Simulation summary

When BH₃ on Cl/Ru(0001) at an Cl precoverage of 5.9 atoms/nm² (surface cell area 1.02 nm²) is calculated with rev-vdW-DF2, the shortest bond from adsorbate B to surface Ru is 2.21 Å, the shortest bond from adsorbate H to surface Ru is 1.74 Å and the longest B-H bond length within the adsorbate is 1.38 Å.